Simulation summary

At the r2SCAN+rVV10 level, the reaction C=C + HBr → C(Br)-CH of one molecule with one C=C bond in hydrogen-containing amorphous carbon (36 at.% H, cell formula C<sub>96</sub>H<sub>54</sub>) (at one 1.34 Å bond picked as typical, with the attacked C bonded to 1 H and 2 C, and the double bond's other C to 3 C at angles of 114° and 123° to the bond) (remark: the glass is a bond-switching model; the highest of 2 saddles) shows a ZPE correction to the barrier measured from the separated reactants (free gas and empty glass) of 0.17 eV.
At the r2SCAN+rVV10 level, the reaction S-S + CH3OH → S-OCH3 + H-S of one molecule with one S-S bond in a-GeS<sub>2</sub> (at one 2.06 Å bond picked for a low product, with the attacked S bonded to 1 S and 1 Ge, and the leaving S to 1 S and 1 Ge at an angle of 95° to the bond) (remark: a learned potential made the glass; the highest of 2 saddles) shows a ZPE correction to the barrier measured from the separated reactants (free gas and empty glass) of -0.11 eV.
At the r2SCAN+rVV10 level, the etch step (*N)2(*NH)SiH + HCl(g) → (*N)2(*NH)SiCl + H2(g) (HCl replacing H) on β-Si<sub>3</sub>N<sub>4</sub>(0001) slab capped with 6.0 NH<sub>2</sub>/nm² and 6.0 NH/nm² (1.50 nm² supercell) shows a zero-point energy correction to the TS energy with respect to the isolated reactants of 0.03 eV and a ZPE contribution to the overall reaction energy (reactants and products both separated) of -0.11 eV.